Within r²SCAN+U, SrTi₄O₈ (strontium titanium oxide) (P1̄, No. 2) is found to have an electron effective mass along b of 0.95 m_e, an effective electron mass at 19° to the ab-plane normal of 7.4 m_e and an electron effective mass m* along a direction tilted 21° from the reciprocal axis a* of 12 m_e. Au1 C2 Sb1 Zr4 (P6̄m2, No. 187) was studied in r2SCAN meta-GGA, where its Sb 5s electron count per atom (filled states) equals 1.6, its occupied Sb 5s band center relative to the Fermi level equals -10.09 eV, its Sb 5p electron count per atom (filled states) equals 3.5 and its occupied Sb 5p band center relative to the Fermi level equals -3.66 eV. Within r2SCAN meta-GGA, Mg₄Nb₂O₉ (magnesium niobium oxide) (P3̄c1, No. 165) is found to have a density of states effective mass for electrons of 1.6 m_e, an effective density of states in the conduction band at room temperature of 5.2e+19 cm^-3, an E_CB2 − E_CB1 of 0.15 eV, a hole eff. mass of 3.4 m_e, a valence band DOS mass of 7.3 m_e and an effective valence band density of states (300 K) of 4.9e+20 cm^-3. Within r2SCAN meta-GGA, the Ta-Mn-Al compound TaMn₂Al₅ (I4/mmm, No. 139) is found to have a net spin moment of 0.6 Bohr magnetons per atom. Ba2Cu(OH)6 (P21/c) was studied in r²SCAN+U, where its H 1s electron count per atom (filled states) equals 0.3 and its DOS-weighted average of E − E_VBM over occupied H 1s states equals -5.52 eV. Within r²SCAN+rVV10 shifted to the HSE06 gap, Br6 Pb5 S2 (C2/m, No. 12) is found to have a n(0) of 2.45, an ion-clamped dielectric constant of 6.01, a refractive index at a wavelength of 589 nm of 2.63, a birefringence in the long-wavelength limit of 0.074, an optical anisotropy Δn (589 nm) of 0.089 and a threshold energy for direct absorption of 1 per micrometer of 2.83 eV. Within r2SCAN meta-GGA, the Ta-Ru compound TaRu₂ (Cmmm, No. 65) is found to have a spectral reflectance R(λ) at 450 nm of 58 %, a spectral reflectance R(λ) at 550 nm of 57 %, a spectral reflectance R(λ) at 633 nm of 56 % and a spectral reflectance R(λ) at 650 nm of 56 %. The 193Ir nuclear gamma resonance (NGR) spectrum of NaEuIrH₆ (sodium europium iridium hydride) (F4̄3m, No. 216) was studied in r2SCAN meta-GGA, where its δ(Ir) relative to metallic Ir equals 0.47 mm/s and its ΔEQ(Ir) equals 0.00 mm/s.